HgSiSF$_6$ (space group P$\bar{1}$), non-spin-polarized by r2SCAN => E$_{form}$ -2.39 eV atom⁻¹
LiMn$_7$Se$_8$ (space group Fm$\bar{3}$m) by r2SCAN => crystal density 5.40 g/cm^3, formation energy with respect to competing phases 30 meV atom⁻¹, cohesive energy per atom 3.71 eV atom⁻¹, DOS(E$_F$) 0.14 per eV per atom
Y$_7$B (space group C2/m) by r2SCAN => E$_{form}$ -0.10 eV atom⁻¹
Zn$_4$MoN$_4$ (space group I$\bar{4}$) by r2SCAN => cell volume per atom 12.3 Å3/atom
TiV3C4 (space group R-3m) by r2SCAN => cell volume per atom 9.2 Å3/atom
Cu3V4O12 (space group Im-3) by r2SCAN => cell volume per atom 9.7 Å3/atom
AgSbTeS (space group Pnma) by vdW-DF3-opt2 => net magnetic moment μ 0.00 μB per atom
BaB$_3$C$_2$N (space group Pmma) by r2SCAN => cell volume per atom 13.2 Å3/atom
SiO$_2$ (space group P3$_1$21) by diffusion Monte Carlo on cohesion (with LDA's fixed nodes) => diffusion Monte Carlo cohesive energy 6.55 eV atom⁻¹; vs experimental value: cohesive energy = 434 kcal/mol (quartz)
Bi$_2$Sb$_2$TeSe$_5$ (space group P2$_1$/m) by r²SCAN+rVV10 => cell volume per atom 30.6 Å3/atom
Al2VO4 (space group Pma2) by r²SCAN+U => calculated E$_{gap}$ 0.88 eV
Nb$_2$MoTe$_4$ (space group I4/mmm) by r²SCAN+rVV10 => net magnetic moment μ 0.00 μB per atom
CuFeO2 (space group I41cd) by r²SCAN+U => crystal density 4.17 g/cm^3, formation energy with respect to competing phases 194 meV atom⁻¹; vs experimental value: CuFeO2 (delafossite, R-3m): density = 5.52 g/cm³ (synthetic)
TaNb$_7$Mn$_{16}$Sn$_8$ (space group I4mm) by r²SCAN+DMFT at 600 K with a fixed double counting => smaller of the magnetic-ion shares of the valence and conduction band edge states in DMFT, taken as 0 when no gap exists or a wide band sets it 0.00 %
Ni3CoO4 (space group I4/mmm) by HSE06 => calculated E$_{gap}$ 3.96 eV
CuMnO$_2$ (space group C2/m) by r2SCAN => crystal density 5.46 g/cm^3, formation energy with respect to competing phases -9 meV atom⁻¹, cohesive energy per atom 4.72 eV atom⁻¹; vs experimental value: density = 5.46 g/cm³ (crednerite, calculated from X-ray cell)